DFT results

Compound & System & Functional & Remark & Initial-state Si 2p BE shift vs. the perfect crystal (avg. of 2 atoms, 2.9 Å from defect center) [eV] & Initial-state Si 2p BE shift vs. pristine bulk (one atom, 3.0 Å from defect center) [eV] & Initial-state Si 2p BE shift vs. the perfect crystal (avg. of 2 atoms, 3.2 Å from defect center) [eV] & Initial-state Si 2p BE shift vs. pristine bulk (one atom, 3.3 Å from defect center) [eV] & Initial-state Si 2p BE shift vs. the perfect crystal (avg. of 2 atoms, 3.9 Å from defect center) [eV] & Si 2p BE(defective) − BE(pristine), initial state only, 2-atom mean for the lower-valued of 2 kinds of site at 4.0 Å from the defect centre [eV] \\
\hline
diamond cubic Si & platinum-tellurium pair (Pt_{Si}–Te_{Si}), charge state 0 & r²SCAN & such values missed their lab check; the ground state's spin is unsure; one k-point can split like atoms by about 0.3 eV; the frozen core may make Si's shifts 10 to 20% too large & -0.05 & -0.73 & 0.64 & 0.55 & 0.10 & -0.15 \\